Within EAM (force field), the Fe-Pt-Ni compound FePtNi₂ in P6̄m2, #187 (ε = +2.4% along [11̄00], all other strain components zero) is found to have an elastic strain energy of 4.645 meV atom⁻¹ and a uniaxial stress (+ tensile, − compressive) of 5.087 GPa.

Within PET-OMat-S (machine-learned potential), LiFeC₂O₆ in R32, #155 (-0.75% axial strain in the [0001] direction) is found to have an elastic strain energy of 0.208 meV atom⁻¹ and a uniaxial stress (+ tensile, − compressive) of -0.896 GPa.

Within MACE-MPA-0 (machine-learned potential), Sr₂HfTiO₆ (strontium hafnium titanium oxide) in Amm2, #38 (under biaxial strain of +3% in the (100) plane, other dimensions fixed) is found to have an elastic strain energy of 19.17 meV atom⁻¹ and a mean in-plane stress σ∥ (positive = tensile) of 6.851 GPa.

K2Au3 in Immm (+3.6% biaxial strain in the (001) plane, other dimensions held) was studied in PET-MAD-S 1.6 (machine-learned potential), where its elastic strain energy equals 26.40 meV atom⁻¹ and its mean in-plane stress σ∥ (positive = tensile) equals 3.907 GPa.

Within PET-OMat-S (machine-learned potential), In2AlGaO6 in R3 (-1% biaxial strain in the (0001) plane) is found to have an elastic strain energy of 2.686 meV atom⁻¹ and a mean in-plane stress σ∥ (positive = tensile) of -3.976 GPa.

Within DFT (r2SCAN), CuAlC₂O₆ in R3̄, #148 ((0001) plane strained biaxially by +1.5%) is found to have an elastic strain energy of 3.807 meV atom⁻¹ and a mean in-plane stress σ∥ (positive = tensile) of 4.424 GPa.

Within GFN1-xTB (tight binding), rock-salt titanium(III) nitride in Fm3̄m, #225 ((001) plane strained biaxially by +3%) is found to have an elastic strain energy of 19.85 meV atom⁻¹ and a mean in-plane stress σ∥ (positive = tensile) of 9.861 GPa.

SiCO₄ in P2₁, #4 ((010) plane strained biaxially by +0.8%) was studied in PET-MAD-S 1.6 (machine-learned potential), where its elastic strain energy equals 0.743 meV atom⁻¹ and its mean in-plane stress σ∥ (positive = tensile) equals 1.382 GPa.

HfSn3S8 in P2/m (+1% biaxial strain in the (001) plane, other dimensions held) was studied in PET-OMAD-S+D3(BJ) (machine-learned potential), where its elastic strain energy equals 2.141 meV atom⁻¹ and its mean in-plane stress σ∥ (positive = tensile) equals 1.603 GPa.

Within PET-OMat-S (machine-learned potential), Ga₃Al₃As₅Sb in P3m1, #156 ((0001) plane strained biaxially by -2%) is found to have an elastic strain energy of 8.652 meV atom⁻¹ and a mean in-plane stress σ∥ (positive = tensile) of -2.881 GPa.

Cr₃FeO₆ (chromium iron oxide) in R3, #146 ((0001) plane strained biaxially by -1%) was studied in rigid-ion Morse (force field), where its elastic strain energy equals 2.417 meV atom⁻¹ and its mean in-plane stress σ∥ (positive = tensile) equals -4.063 GPa.

Sn2Si3 in Cm (+1% biaxial strain in the (001) plane) was studied in DFT (r2SCAN), where its elastic strain energy equals 2.095 meV atom⁻¹ and its mean in-plane stress σ∥ (positive = tensile) equals 1.329 GPa.